Simulation summary

DFT (r2SCAN) run on As₄SeY₅ (Immm, no. 71) finished: D(E_F) = 0.19 per eV per atom
DFT (r2SCAN) run on Y5Pt2Ag (I4/mcm) finished: D(E_F) = 0.87 per eV per atom
DFT (r2SCAN) run on Sc2Ni4Ga3 (Cmce) finished: D(E_F) = 0.54 per eV per atom
DFT (r2SCAN) run on MgTiPtZn (F-43m) finished: D(E_F) = 0.48 per eV per atom
DFT (r2SCAN) run on Y₃S₂ (yttrium sulfide) (R3̄m, no. 166) finished: D(E_F) = 0.35 per eV per atom
DFT (r2SCAN) run on Ge₂Ir₃SiTi₃ (P6̄2m, no. 189) finished: D(E_F) = 0.83 per eV per atom
DFT (r2SCAN) run on YHfZr₂P₄ (yttrium hafnium zirconium phosphide) (P2/m, no. 10) finished: D(E_F) = 0.40 per eV per atom
DFT (r2SCAN) run on Ta₃V₈Sn intermetallic (P3m1, no. 156) finished: D(E_F) = 0.87 per eV per atom
DFT (r2SCAN) run on Ag₇Al intermetallic (P4/mmm, no. 123) finished: D(E_F) = 0.27 per eV per atom
DFT (r2SCAN) run on CaPdGa (Pbcm) finished: D(E_F) = 0.35 per eV per atom
DFT (r2SCAN) run on Sr₈RuIr₃O₁₆ (strontium ruthenium iridium oxide) (I4̄, no. 82) finished: D(E_F) = 0.042 per eV per atom
DFT (r2SCAN) run on Ca₂Ce₃PuN₆ (calcium cerium plutonium nitride) (C2/m, no. 12) finished: D(E_F) = 0.80 per eV per atom
DFT (r2SCAN) run on Ba₂Pt₃CuSn₄ intermetallic (P4̄m2, no. 115) finished: D(E_F) = 0.47 per eV per atom
DFT (r2SCAN) run on Gd₂Re₃B₆ (gadolinium rhenium boride) (C2/c, no. 15) finished: D(E_F) = 0.36 per eV per atom
DFT (r2SCAN) run on PaCuP₂ (protactinium copper phosphide) (I4/mmm, no. 139) finished: D(E_F) = 0.68 per eV per atom
DFT (r2SCAN) run on NiRu₄Ir₅ intermetallic (P4/mmm, no. 123) finished: D(E_F) = 0.97 per eV per atom
DFT (r2SCAN) run on Au14GaSb (Amm2) finished: D(E_F) = 0.29 per eV per atom
DFT (r2SCAN) run on VCoB2 (Pnma) finished: D(E_F) = 0.59 per eV per atom
DFT (r2SCAN) run on ZrRh4Al3 (R-3m) finished: D(E_F) = 0.44 per eV per atom
r2SCAN+rVV10 run on Sr₄Ni₃Bi₈ intermetallic (P4̄m2, no. 115) finished: D(E_F) = 0.60 per eV per atom
DFT (r2SCAN) run on Ba4MgZn3 (P4/mmm) finished: D(E_F) = 0.71 per eV per atom
DFT (r2SCAN) run on Rh₄Ga₃Si (rhodium gallium silicide) (I4/mmm, no. 139) finished: D(E_F) = 0.30 per eV per atom
DFT (r2SCAN) run on Y₅Zn₄Ga intermetallic (P4/mmm, no. 123) finished: D(E_F) = 0.82 per eV per atom
DFT (r2SCAN) run on Mg₃InSn₄ intermetallic (P4/mmm, no. 123) finished: D(E_F) = 0.45 per eV per atom